First-principles data

At the r2SCAN level, MnIn2AlO6 (manganese indium aluminum oxide) (P-6m2) shows an E_f of -2.25 eV atom⁻¹.
At the r2SCAN level, Re3FeB4 (P-6m2) shows an E_f of -0.25 eV atom⁻¹.
According to r2SCAN, Mg2IrO4 (magnesium iridium oxide) (C222_1) (no spin) has an E_f of -2.04 eV atom⁻¹.
At the r2SCAN+rVV10 level, InHfPSe6 (P-1) shows an E_f of -0.68 eV atom⁻¹.
At the r2SCAN level, intermetallic NbFe2Rh3 (P4/nmm) shows an E_f of -0.31 eV atom⁻¹.
According to r2SCAN, intermetallic MgRu (P4_1) has an E_f of -0.07 eV atom⁻¹.
According to r2SCAN+rVV10, Sc2Ge2NF13 (P-1) has an E_f of -3.11 eV atom⁻¹.
According to r2SCAN+rVV10, NiSnTe3 (nickel tin telluride) (P6_3/mmc) has an E_f of -0.11 eV atom⁻¹.
According to r2SCAN, Gd3Nb4O3 (gadolinium niobium oxide) (Cm) has an E_f of -1.78 eV atom⁻¹.
At the r2SCAN level, intermetallic La12Fe6Sn (Im-3) shows an E_f of 0.04 eV atom⁻¹.
According to r2SCAN, Nb3Pd4C3 (niobium palladium carbide) (I4/mmm) has an E_f of -0.24 eV atom⁻¹.
At the r2SCAN level, Li8GeO3N2 (C2) shows an E_f of -1.39 eV atom⁻¹.